Within r2SCAN, Co₄TaSc₃ (Pmmm) is found to have a main component Vzz of the EFG tensor at Ta of -8.57 ×10²¹ V/m², a tantalum electric field gradient (EFG) asymmetry parameter of 0.97, a magnitude of the Ta quadrupole coupling constant of 657 MHz and a highest Ta NQR frequency of 126 MHz.
Within r2SCAN, Pd₃Ba₆O (Cmc2₁) is found to have a main component Vzz of the EFG tensor at O of -0.28 ×10²¹ V/m², an oxygen electric field gradient (EFG) asymmetry parameter of 0.57, a magnitude of the O quadrupole coupling constant of 0.174 MHz and a highest O NQR frequency of 0.049 MHz.
Within r2SCAN, Sr2NiPtAl4 (Amm2) is found to have a main component Vzz of the EFG tensor at Ni of 1.88 ×10²¹ V/m², a nickel electric field gradient (EFG) asymmetry parameter of 0.99, a magnitude of the Ni quadrupole coupling constant of 7.35 MHz and a highest Ni NQR frequency of 4.24 MHz.
perovskite VRbF₃ was studied in r²SCAN+U, where its main component Vzz of the EFG tensor at Rb equals 0.00 ×10²¹ V/m², its main component Vzz of the EFG tensor at V equals 0.00 ×10²¹ V/m², its main component Vzz of the EFG tensor at F equals 7.49 ×10²¹ V/m² and its fluorine electric field gradient (EFG) asymmetry parameter equals 0.00.
InRuLa₄ (F-43m) was studied in r2SCAN, where its main component Vzz of the EFG tensor at Ru equals 7.12 ×10²¹ V/m², its ruthenium electric field gradient (EFG) asymmetry parameter equals 0.00, its magnitude of the Ru quadrupole coupling constant equals 79.2 MHz, its highest Ru NQR frequency equals 23.8 MHz, its main component Vzz of the EFG tensor at In equals 7.00 ×10²¹ V/m² and its indium electric field gradient (EFG) asymmetry parameter equals 0.00.
C₁₄H₁₃AgF₆N₅P (P-1) was studied in r²SCAN+rVV10, where its main component Vzz of the EFG tensor at Ag equals -22.0 ×10²¹ V/m², its silver electric field gradient (EFG) asymmetry parameter equals 0.18, its main component Vzz of the EFG tensor at P equals -0.178 ×10²¹ V/m² and its phosphorus electric field gradient (EFG) asymmetry parameter equals 0.43.
GaRb₂CsO₃ (C2/m) was studied in r2SCAN, where its main component Vzz of the EFG tensor at Cs equals 5.16 ×10²¹ V/m², its cesium electric field gradient (EFG) asymmetry parameter equals 0.35, its magnitude of the Cs quadrupole coupling constant equals 0.428 MHz, its highest Cs NQR frequency equals 0.091 MHz, its main component Vzz of the EFG tensor at Ga equals 8.79 ×10²¹ V/m² and its gallium electric field gradient (EFG) asymmetry parameter equals 0.25.
Within r2SCAN, Al₂CuRh₄Sc (P4/mmm) is found to have a main component Vzz of the EFG tensor at Sc of -0.07 ×10²¹ V/m², a scandium electric field gradient (EFG) asymmetry parameter of 0.00, a magnitude of the Sc quadrupole coupling constant of 0.390 MHz, a highest Sc NQR frequency of 0.084 MHz, a main component Vzz of the EFG tensor at Rh of -3.37 ×10²¹ V/m² and a rhodium electric field gradient (EFG) asymmetry parameter of 0.42.
Pt(NH3)2(NO2)2 (C2/m) was studied in r²SCAN+rVV10, where its main component Vzz of the EFG tensor at O equals -20.6 ×10²¹ V/m², its oxygen electric field gradient (EFG) asymmetry parameter equals 0.67, its magnitude of the O quadrupole coupling constant equals 12.7 MHz and its highest O NQR frequency equals 3.56 MHz.
Within r2SCAN, PdNiFe (C2/m) is found to have a main component Vzz of the EFG tensor at Fe of 0.74 ×10²¹ V/m², an iron electric field gradient (EFG) asymmetry parameter of 0.41, a main component Vzz of the EFG tensor at Ni of -3.17 ×10²¹ V/m², a nickel electric field gradient (EFG) asymmetry parameter of 0.46, a magnitude of the Ni quadrupole coupling constant of 12.4 MHz and a highest Ni NQR frequency of 6.42 MHz.
NaTl2GdF6 (I4/m) was studied in r2SCAN, where its main component Vzz of the EFG tensor at Gd equals 0.32 ×10²¹ V/m², its gadolinium electric field gradient (EFG) asymmetry parameter equals 0.00, its magnitude of the Gd quadrupole coupling constant equals 9.73 MHz and its highest Gd NQR frequency equals 4.87 MHz.
IrCdCl₆ (C2) was studied in r²SCAN+rVV10, where its main component Vzz of the EFG tensor at Cd equals 3.46 ×10²¹ V/m² and its cadmium electric field gradient (EFG) asymmetry parameter equals 0.44.
Al₂Ir₂Co₃Ti (P-4m2) was studied in r2SCAN, where its main component Vzz of the EFG tensor at Ti equals -0.03 ×10²¹ V/m².
SrBa₂Ge (Cmcm) was studied in r²SCAN+rVV10, where its main component Vzz of the EFG tensor at Ba equals 4.77 ×10²¹ V/m², its barium electric field gradient (EFG) asymmetry parameter equals 0.01, its magnitude of the Ba quadrupole coupling constant equals 27.2 MHz, its highest Ba NQR frequency equals 13.6 MHz, its main component Vzz of the EFG tensor at Sr equals 9.21 ×10²¹ V/m² and its strontium electric field gradient (EFG) asymmetry parameter equals 0.12.
Within r2SCAN, CaPt2Ga4 (Pnma) is found to have a main component Vzz of the EFG tensor at Ca of 1.66 ×10²¹ V/m², a calcium electric field gradient (EFG) asymmetry parameter of 0.53, a magnitude of the Ca quadrupole coupling constant of 1.64 MHz and a highest Ca NQR frequency of 0.341 MHz.
Within r2SCAN, Ga₂CaBaSi₂ (P6₃/mmc) is found to have a main component Vzz of the EFG tensor at Ba of -2.49 ×10²¹ V/m², a barium electric field gradient (EFG) asymmetry parameter of 0.00, a magnitude of the Ba quadrupole coupling constant of 14.2 MHz, a highest Ba NQR frequency of 7.10 MHz, a main component Vzz of the EFG tensor at Ca of 0.70 ×10²¹ V/m² and a calcium electric field gradient (EFG) asymmetry parameter of 0.00.